1. Al(111) grown on trigonal SiO2(01-11): r²SCAN+rVV10 minimum distance across the interface d_min 1.74 Å, interface dipole barrier -1.12 eV